Calculated properties

reaction CH$_3$C(O)CC(CH$_2$)O* + O* → CH$_3$C(O)CC(CH)O* + OH* on the Ir(211) surface
functional: harmonic transition-state theory on optB88-vdW//rev-vdW-DF2
remark: the same calculation in rev-vdW-DF2 missed its lab check on barriers
lg(k$_f$/s⁻¹) at 200 °C, site-normalised, unit coverages: -2.9
lg(k$_f$/s⁻¹) at 300 °C, site-normalised, unit coverages: -0.2
lg(k$_f$/s⁻¹) at 400 °C, site-normalised, unit coverages: 1.7
log10(k$_{rev}$/s⁻¹) at 300 °C, per site at unit coverages: 0.8